Formula & Symmetry & Theory & Lattice strain on going from bulk to free-standing monolayer [%] & Interlayer distance in the bulk crystal [Å] & Closest atomic contact between neighboring layers [Å] \\
\hline
ZnNiTe & R3m & r2SCAN+rVV10 & 0.0 & 8.16 & 3.92 \\